Computed values

[DFT (PBEsol)] Ti2VPd [P42/mmc]: density of states within about 0.2 eV of the Fermi energy = 0.990 states/eV per atom, Hill shear modulus = 71.60 GPa, VRH Young's modulus = 188.4 GPa, C11 = 286.9 GPa, C12 = 100.2 GPa, C13 = 111.2 GPa
[HSEsol] NiTe [R3m], on the lattice of PdTe: density of states within about 0.2 eV of the Fermi energy = 0.343 states/eV per atom
[DFT-LDA] MgLaZn [P-62m]: density of states within about 0.2 eV of the Fermi energy = 0.886 states/eV per atom
[DFT-LDA] Ni2RhAl [P4/mmm, No. 123], on the lattice of Pt2RhAl: density of states within about 0.2 eV of the Fermi energy = 1.450 states/eV per atom, mean Fermi velocity ⟨vF⟩ = 2.268 10⁵ m/s, spin polarisation of the electronic states near the Fermi level = -11.45 %, largest local magnetic moment (spin contribution) = 0.222 μB
[DFT-LDA] YAl [Cmcm]: density of states within about 0.2 eV of the Fermi energy = 1.175 states/eV per atom, mean Fermi velocity ⟨vF⟩ = 2.709 10⁵ m/s
[DFT (PBEsol)] ZrNiSi2 [P4/nmm, No. 129]: density of states within about 0.2 eV of the Fermi energy = 0.619 states/eV per atom, Hill shear modulus = 91.43 GPa, VRH Young's modulus = 226.5 GPa, C11 = 251.1 GPa, C12 = 92.57 GPa, C13 = 105.8 GPa
[r2SCAN+SOC] Ni2AuCd [P4/mmm, No. 123], -0.5% uniaxial strain along [100]: density of states within about 0.2 eV of the Fermi energy = 0.969 states/eV per atom, mean Fermi velocity ⟨vF⟩ = 2.801 10⁵ m/s, strain energy per atom = 0.152 meV atom⁻¹, uniaxial stress (tension positive) = -0.366 GPa
[DFT (PBEsol)] NbAsS [Immm, No. 71], +3% uniaxial strain along [001]: density of states within about 0.2 eV of the Fermi energy = 0.716 states/eV per atom, strain energy per atom = 6.994 meV atom⁻¹, uniaxial stress (tension positive) = 4.396 GPa
[DFT (PBEsol)] B1 GaAs: density of states within about 0.2 eV of the Fermi energy = 0.536 states/eV per atom, mean Fermi velocity ⟨vF⟩ = 9.535 10⁵ m/s
[hybrid DFT (HSE06)] WV3C4 [P-6m2], on the lattice of WMo3C4: density of states within about 0.2 eV of the Fermi energy = 0.541 states/eV per atom
[DFT (PBEsol)] Sc2Ru2Al [Immm], +0.8% biaxial strain in the (001) plane: density of states within about 0.2 eV of the Fermi energy = 0.666 states/eV per atom, strain energy per atom = 1.764 meV atom⁻¹, average in-plane stress (tensile positive) = 2.112 GPa
[DFT (r2SCAN)] Nb3MoCo2 [Fmm2, No. 42]: density of states within about 0.2 eV of the Fermi energy = 0.883 states/eV per atom, direction-averaged Drude plasma frequency = 3.263 eV, ρ × λ (directional average) = 13.82 10⁻¹⁶ Ω m²
[DFT-LDA] Al5N2P2As [R3m, No. 160], -1% uniaxial strain along [1-100]: density of states within about 0.2 eV of the Fermi energy = 0.060 states/eV per atom
[DFT-LDA] Mo [Im-3m, No. 229]: density of states within about 0.2 eV of the Fermi energy = 0.598 states/eV per atom, mean Fermi velocity ⟨vF⟩ = 8.210 10⁵ m/s
[v2-sregTM] Ru3ZnGa2 [P4/mmm]: density of states within about 0.2 eV of the Fermi energy = 1.085 states/eV per atom
[LAK] Ta2WMoP4 [Amm2, No. 38]: density of states within about 0.2 eV of the Fermi energy = 0.345 states/eV per atom
[TPSS] HfSb2 [P4/nmm, No. 129]: density of states within about 0.2 eV of the Fermi energy = 0.380 states/eV per atom
[HISS] Zr6PtPd [Pm-3, No. 200]: density of states within about 0.2 eV of the Fermi energy = 0.660 states/eV per atom
[PBEsol+SOC] FeSi-type PtAl, +0.8% biaxial strain in the (111) plane: density of states within about 0.2 eV of the Fermi energy = 0.212 states/eV per atom
[rev-vdW-DF2] Mg3CuGa2Al3 [P-62m, No. 189]: density of states within about 0.2 eV of the Fermi energy = 0.306 states/eV per atom
[r2SCAN+SOC] RuCuAl2 [Fm-3m, No. 225]: density of states within about 0.2 eV of the Fermi energy = 0.376 states/eV per atom
[DFT (PBEsol)] AlZn3 [R-3m]: density of states within about 0.2 eV of the Fermi energy = 0.287 states/eV per atom, mean Fermi velocity ⟨vF⟩ = 13.72 10⁵ m/s
[mBEEF] MgPt2In [Cmcm, No. 63]: density of states within about 0.2 eV of the Fermi energy = 0.248 states/eV per atom
[r2SCAN+SOC] La3SbBi2 [P-3m1]: density of states within about 0.2 eV of the Fermi energy = 0.137 states/eV per atom
[DFT (r2SCAN)] MnO [P6_3mc, No. 186] (remark: not the ground state): density of states within about 0.2 eV of the Fermi energy = 0.056 states/eV per atom, spin polarisation of the electronic states near the Fermi level = 100 %, largest local magnetic moment (spin contribution) = 4.254 μB [observed: MnO (phase not stated): ordered moment = 4.58 μB (for Mn, type-II antiferromagnetic phase)]
[DFT (r2SCAN)] SrAlF6 [Fm-3m], on the lattice of CaAlF6: density of states within about 0.2 eV of the Fermi energy = 1.493 states/eV per atom
[hybrid DFT (HSE06)] Cu2Al [Fm-3m, No. 225], on the lattice of Au2Al: density of states within about 0.2 eV of the Fermi energy = 0.400 states/eV per atom, mean Fermi velocity ⟨vF⟩ = 11.57 10⁵ m/s
[BLYP] YCo2NiB [P4/mmm, No. 123]: density of states within about 0.2 eV of the Fermi energy = 0.230 states/eV per atom
[DFT (r2SCAN)] MnPt3 [Pm-3m, No. 221], on the lattice of MnFe3: density of states within about 0.2 eV of the Fermi energy = 0.564 states/eV per atom, mean Fermi velocity ⟨vF⟩ = 5.346 10⁵ m/s, spin polarisation of the electronic states near the Fermi level = 28.08 %, largest local magnetic moment (spin contribution) = 3.842 μB [observed: unstrained MnPt3 (Cu3Au type, Pm-3m): ordered moment = 3.6 μB (for Mn, 77 K, atomically ordered)]
[PBEsol+SOC] KRhF6 [R-3, No. 148]: density of states within about 0.2 eV of the Fermi energy = 0.761 states/eV per atom, largest local magnetic moment (spin contribution) = 1.138 μB, maximum absolute local orbital moment = 0.206 μB
[hybrid DFT (HSE06)] Pd5Ge [C2/m], on the lattice of Cu5Ge: density of states within about 0.2 eV of the Fermi energy = 0.430 states/eV per atom
[DFT (r2SCAN)] TiIrRhCu [F-43m, No. 216]: density of states within about 0.2 eV of the Fermi energy = 0.966 states/eV per atom, mean Fermi velocity ⟨vF⟩ = 2.861 10⁵ m/s